We ran RPBE on a single Mo adatom on Ir(111) under 3% of biaxial compression (remark: the same calculation in r2SCAN+rVV10 missed its lab check on metal adatoms) and found that its adsorption energy from the free atom (negative if bound) is -4.185 eV.
We ran harmonic transition-state theory on optB88-vdW//rev-vdW-DF2 on the reaction cyclo[CH(SiH)CHCHCHCH]* → (Cp)* + SiH* on Si-terminated tetragonal MoSi2(112) (remark: the same calculation in rev-vdW-DF2 missed its lab check on barriers; the surface itself rearranges; the saddle has no imaginary mode on a rigid slab) and found that its log10 of the forward rate constant in s⁻¹ (200 °C) is 8.1, its log10 of the forward rate constant in s⁻¹ (300 °C) is 9.4, its log10 of the forward rate constant in s⁻¹ (400 °C) is 10.3 and its log10 of the backward rate constant in s⁻¹ (300 °C, per site at unit coverages) is 10.7.
When the reaction Al(Me-amd)I* → AlI* + Me-amd* on Al-terminated θ-CuAl2(001) (Me-amd: N,N'-dimethylacetamidinate) is calculated with harmonic transition-state theory on RPBE//rev-vdW-DF2, the log10 of the forward rate constant in s⁻¹ (200 °C) is 11.2, the log10 of the forward rate constant in s⁻¹ (300 °C) is 11.7, the log10 of the forward rate constant in s⁻¹ (400 °C) is 12.1 and the log10 of the backward rate constant in s⁻¹ (300 °C, per site at unit coverages) is 8.8.
When a Si vacancy in Si2N2O (disilicon dinitride oxide) (Cmc2_1, No. 36) (charge +1, spin 1/2, about C1 symmetry, nucleus: N with 3 Si at 1.72 to 1.74 Å, 2.48 Å from the atom with the most spin) is calculated with HSE (remark: the state is in doubt), the principal ¹⁴N hyperfine value (smallest in size) is 0.91 MHz, the principal ¹⁴N hyperfine value (middle in size) is 1.04 MHz, the principal ¹⁴N hyperfine value (largest in size) is 31.9 MHz and the core-polarization part of the isotropic ¹⁴N hyperfine coupling is -10.1 MHz.
We ran ωB97M-V//ωB97X-D3(BJ) on the gas-phase abstraction Ru(CH2CHCHCH2)(PhEt) + OH → Ru(cyclo[C(CHCH3)CHCHCHCHCH])(CH2CHCHCH2) + H2O (PhEt: ethylbenzene) and found that its Eckart tunneling factor at the highest transition state (100 °C) is 1, its Eckart tunneling factor at the highest transition state (200 °C) is 1, its Eckart tunneling factor at the highest transition state (300 °C) is 1 and its Eckart tunneling factor at the highest transition state (400 °C) is 1.
We ran r²SCAN on Y3Au2 (P4/mbm, No. 127) (geometry optimized at the r²SCAN level) and found that its mean Fermi velocity is 2.22 ×10⁵ m/s.
When gaseous Al(SiH3)3⁻ (doublet, anion of: tris(silyl)aluminium) is calculated with ωB97X-D3(BJ), the zero-point energy is 1.986 eV.
We ran one-shot HSE06 on r2SCAN+rVV10 orbitals and geometries on an m-Hf0.5Zr0.5O2 (-101) slab in vacuum (P21/c, 8 cation layers) (hafnium and zirconium occupying alternate planes, 1 HF added to each face of the 35 Å² cell) (remark: not checked against measurements; sensitive to the arrangement of H; the k-mesh can miss a band edge) and found that its ionisation energy (mean of both faces) is 8.36 eV, its electron affinity (mean of both faces) is 2.77 eV and its theoretical band gap (counting any surface states) is 5.6 eV.
When the dissociation of adsorbed CH3C(CH)OH into adsorbed CH3C(C)OH and H on Ru(0001) is calculated with harmonic transition-state theory on rev-vdW-DF2 (remark: this method missed its lab check on barriers), the log10 of the forward rate constant in s⁻¹ (200 °C) is 12.3, the log10 of the forward rate constant in s⁻¹ (300 °C) is 12.6, the log10 of the forward rate constant in s⁻¹ (400 °C) is 12.8 and the log10 of the backward rate constant in s⁻¹ (300 °C, per site at unit coverages) is 7.0.
We ran r2SCAN+rVV10 on HfI4 adsorbed on OH-terminated amorphous Al2O3 (7.2 OH nm⁻²) (surface cell area 1.11 nm²) (remark: not checked against measurements; includes a surface proton's move; one patch of a glass that a learned potential made; the slab has a lower form) and found that its molecular adsorption energy (negative if bound) is -2.39 eV.
When gaseous CrO2Br2 (name: dibromodioxochromium) is calculated with ωB97M-V//ωB97X-D3(BJ) (remark: not checked against measurements; unsure, as CCSD(T) disagrees; the double hybrid and the other functionals disagree), the adiabatic ionization energy (the cation is rearranged) is 10.64 eV, the vertical electron affinity is 3.79 eV, the adiabatic electron affinity is 4.25 eV and the anion vertical detachment energy is 4.63 eV.
When Nb4CoP (P4/mcc, No. 124) (geometry optimized at the r²SCAN level) is calculated with r²SCAN, the mean Fermi velocity is 2.35 ×10⁵ m/s.
When the Si-Si pair (Si_In–Si_In) in bixbyite indium oxide (q = +2, 6-fold coordinated In site, host In–O bond lengths 2.13–2.23 Å) is calculated with r²SCAN, the Bader charge of O (mean over 2 atoms 1.4 Å from the defect's centre) is -1.48 e, the Bader charge of O (one atom 2.4 Å from the defect's centre) is -1.49 e, the Bader charge of O (mean over 3 atoms 2.5 Å from the defect's centre) is -1.49 e, the Bader charge of In (mean over 3 atoms 3.0 Å from the defect's centre) is 1.95 e, the Bader charge of In (one atom 3.1 Å from the defect's centre) is 1.94 e and the Bader charge of O (one atom 3.2 Å from the defect's centre) is -1.26 e.
We ran PBEsol + Boltzmann transport with electron-phonon scattering on CaHg2 (P6/mmm, No. 191) (remark: the same calculation in r2SCAN missed its lab check) and found that its phonon-limited resistivity at 295 K (along a) is 32.6 μΩ cm, its phonon-limited resistivity at 295 K (along c) is 17.8 μΩ cm, its phonon-limited resistivity at 295 K (from the conductivity's mean over directions) is 25.5 μΩ cm and its electron mean free path at 295 K, as ρλ over the phonon-limited resistivity is 5.79 nm.
We ran PBEsol ΔSCF on r2SCAN+rVV10 geometries on an N atom (in C2H6N; bonded to 2 C, and to Si of the surface) of reacted SiH(NMe2)3 (split into C4H13N2Si (on O) and C2H6N (on Si)) on dried amorphous SiO2 surface with strained, exposed Si and a free OH density of 1.4 nm⁻² (surface coverage 0.69 nm⁻²) (remark: not checked against measurements; one small patch, and a learned potential made the glass; the surface is metastable, as it has a lower form; other products may be lower) and found that its core-level N 1s binding-energy shift (relative to N bonded to 2 C and Si in gaseous SiH(NMe2)3) is 0.70 eV.
When the gas-phase dissociative electron attachment e⁻ + HfBr(NMe2)3 → Hf(NMe2)3⁻ + Br is calculated with r2SCAN-D4//ωB97X-D3(BJ) (remark: not checked against measurements), the thermochemical threshold energy at 0 K is 4.94 eV.
We ran RPBE//rev-vdW-DF2 on adsorbed cyclo-C(O)CCCHCHCHCHCH on the (111) surface of copper (remark: the same calculation in rev-vdW-DF2 missed its lab check) and found that its formation energy (against H2O(g), CH4(g) and H2(g)) is 14.41 eV.
We ran DD-PBE0 on a single H2 molecule in an interstitial position in amorphous 2:1 Ga-Zn oxide (remark: a learned potential made the glass; not checked against measurements) and found that its standard deviation over sites beside voids of the lowest single-hop barrier (charge 0, H2 moves to another place) is 0.46 eV and its standard deviation over sites beside voids of the lowest single-hop barrier (charge 0, from H2 to one H on metal and a hydroxyl) is 0.24 eV.
When rock salt ZnO (at zero stress) is calculated with DFT-LDA (remark: the same calculation in r2SCAN+rVV10 missed its lab check), the energy relative to the wurtzite phase is 216.7 meV per formula unit.
We ran a collision-limit estimate on CCSD(T)//PBE0-D3(BJ) with Lindemann falloff on the gas-phase reaction CH3CH(CH3)CH2CH(CH3)CH3 → CH3CH(CH2)CH3 + CH3CHCH3 (remark: not checked against measurements) and found that its log10 of an upper bound on the rate constant in s⁻¹ (300 °C, in 100 Pa of N2) is -11.8.
When an isolated system of one neutral molybdenum atom and one neutral rhodium atom (ΔE = E_pair − ΣE_atom, lowest electronic state identified) is calculated with scalar-relativistic r2SCAN (remark: not checked against measurements), the interaction energy (1.3 Å apart) is 38.49 eV, the interaction energy (1.4 Å apart) is 21.57 eV, the interaction energy (1.5 Å apart) is 11.28 eV, the interaction energy (1.6 Å apart) is 5.143 eV, the interaction energy (1.8 Å apart) is -0.407 eV and the interaction energy (2 Å apart) is -2.005 eV.
We ran LC-ωPBE-D3(BJ)/SMD//B3LYP-D4 on the aqueous cleavage of the B-O bond of B(OH)2-OSi(OH)3 (a cluster model of borosilicate glass) by water (helped by H3PO4) (3 further explicit waters, etchant at 1 mol/L, associative path) (remark: this method missed its lab check) and found that its Gibbs energy barrier at 25 °C (largest rise from the reactants or any minimum reached first) is 53.2 kJ/mol and its log10 of the Eyring rate per bond in s⁻¹ (25 °C, 1 mol/L of etchant) is 3.5.
When the gas-phase dissociative ionization e⁻ + MoCl(NMe2) → MoCl⁺ + NMe2 + 2 e⁻ is calculated with r2SCAN-D4//ωB97X-D3(BJ) (remark: not checked against measurements), the thermochemical threshold energy at 0 K is 11.21 eV.
When a free-standing (011) slab of polar orthorhombic (Pca21) HfO2 with 8 cation layers (polar direction c, 37 Å² surface cell with 1 H⁺ attached to the negative face and 1 F⁻ to the positive face) is calculated with PBEsol on r2SCAN+rVV10 geometries (remark: not checked against measurements; sensitive to the arrangement of H), the vacuum level at the polarization's positive face minus that at its negative face is 2.39 eV.
We ran r2SCAN+rVV10//rev-vdW-DF2 on the reaction HCN* → CN* + H* on Rh(211) (remark: not checked against measurements; the slab's lower magnetic state isn't used) and found that its reaction energy (each species adsorbed separately) is -0.43 eV.
When a Ga atom (bonded to 5 O; 3.63 Å from the defect) at interstitial H (charge +1; as a hydroxyl; nearest metals Ga at 2.3 Å, In at 2.5 Å, In at 2.8 Å, In at 3.1 Å and Zn at 3.2 Å) in a-InGaZnO4 (cooling rate 3 K/ps) is calculated with r²SCAN (remark: such values missed their lab check; a learned potential made the glass), the quadrupole coupling C_Q of ⁷¹Ga is -12.4 MHz and the field-gradient asymmetry η is 0.13.
When an O atom (bonded to 1 In and 3 Zn; 3.33 Å from the defect) at interstitial H (charge +1; as a hydroxyl; nearest metals Zn at 2.4 Å, Zn at 2.4 Å, Zn at 2.5 Å, Zn at 2.9 Å and Zn at 2.9 Å) in amorphous In-Zn mixed oxide with a molar In-to-Zn ratio of 1:3 is calculated with r²SCAN (remark: such values missed their lab check; a learned potential made the glass), the quadrupole coupling C_Q of ¹⁷O is 2.30 MHz and the field-gradient asymmetry η is 0.57.
When an antiparallel bilayer of HfSe2 sliding from AbC AcB to AbC BaC stacking (under a vertical pressure of 8 GPa, sites lettered from the bottom, anions in capitals) is calculated with optB86b-vdW (remark: the same calculation in r2SCAN+rVV10 missed its lab check; sensitive to the choice of valence shells), the width of a shear domain wall (Frenkel-Kontorova model) is 2.08 nm.
When gaseous RuMe2⁻ (quartet, anion of: dimethylruthenium) is calculated with ωB97X-D3(BJ) (remark: a ground state's spin is unsure), the zero-point energy is 1.797 eV.
We ran TASK on r2SCAN geometries on bulk ZnO (P63mc) in which titanium occupies 2.78% of the zinc positions (impurity density 1.2×10²¹ cm⁻³) (neutral dopants in a periodic supercell, undoped r2SCAN lattice parameters, without SOC) (remark: not checked against measurements; dopant states pin the Fermi level, so the carrier count is an estimate) and found that its dopant scattering potential for electrons (rms matrix element times cell volume, between states 0.60 Å⁻¹ apart and 1.05 eV from the band edge) is 32 eV Å³.
When a Zn atom (neighbours O at 1.93, 1.99 and 2.01 Å; nearest metal Zn at 2.81 Å; 2.44 Å from the defect) at an O vacancy holding one H (charge 0; as H on metal; the missing O was bonded to 5 Zn; nearest metals Zn at 2.0 Å, Zn at 2.2 Å, Zn at 2.2 Å, Zn at 2.4 Å and Zn at 2.4 Å) in amorphous Ga-Zn mixed oxide with a molar Ga-to-Zn ratio of 1:5 is calculated with r²SCAN (remark: a learned potential made the glass; it may ionize in a larger cell; this form is never the stable one in HSE06), the net s spin on the atom (in its PAW sphere) is 0.049 electrons, the net p spin on the atom (in its PAW sphere) is 0.040 electrons and the net d spin on the atom (in its PAW sphere) is 0.014 electrons.
When TiI3/Ti5Si3(0001) with mixed Si/Ti termination is calculated with RPBE//rev-vdW-DF2 (remark: the same calculation in rev-vdW-DF2 missed its lab check on binding energies; its magnetic state may differ from rev-vdW-DF2's), the harmonic free energy of adsorption at 10 Pa (200 °C) is -1.95 eV, the harmonic free energy of adsorption at 10 Pa (300 °C) is -1.67 eV and the harmonic free energy of adsorption at 10 Pa (400 °C) is -1.38 eV.